compound  space group  case  functional  remark  ⁹¹Zr dipolar hyperfine term T (A∥ = a_iso + 2T) [MHz]
monoclinic ZrO2  -  Al incorporated on the Zr sublattice paired with Ga incorporated on the Zr sublattice (Al_Zr–Ga_Zr), charge -1, spin 1/2, about C1 symmetry, nucleus: Zr with 7 O at 2.05 to 2.35 Å, 4.89 Å from the atom with the most spin  DFT-HSE06  this charge is never the stable one; the isotropic part lacks core polarization  -0.40
HfZrO4  Pc, monoclinic  N incorporated on the O sublattice paired with Ta incorporated on the Hf sublattice (N_O–Ta_Hf), polar orthorhombic phase, Hf and Zr in alternate (001) planes, charge -1, spin 1/2, on the O site with 2 Hf and 2 Zr at a mean 2.19 Å, about C1 symmetry, nucleus: Zr with 7 O at 2.04 to 2.25 Å, 3.46 Å from the atom with the most spin  PBEsol on HSE06 geometries  hardly checked against measurements for such a metal; the isotropic part lacks core polarization  1.10